monoclinic hafnium oxide (#14), F_O-N_i pair, lowest-energy configuration for each charge state
functional: HSE
remark: the pair may not be bound; not checked against measurements
P_min (q = +2, EF at VBM), lowest principal value of the elastic dipole tensor Pij (P > 0 for expansion): -2.8 eV
intermediate principal double-force moment of the defect (elastic dipole, positive = expansive), charge +2, Fermi level at the top of the valence band: 8.4 eV
maximum eigenvalue of the elastic dipole tensor Pij for q = +2 and EF = E_VBM (positive = expansive): 13.1 eV

4H-silicon carbide, Fe_i, in the lowest-energy configuration along its migration path
functional: r²SCAN
remark: a rival form or path lies close; the supercell may bias an open shell's anisotropy; not checked against measurements
P_min (q = +2, EF at VBM), lowest principal value of the elastic dipole tensor Pij (P > 0 for expansion): -1.1 eV
intermediate principal double-force moment of the defect (elastic dipole, positive = expansive), charge +2, Fermi level at the top of the valence band: 12.3 eV
maximum eigenvalue of the elastic dipole tensor Pij for q = +2 and EF = E_VBM (positive = expansive): 12.3 eV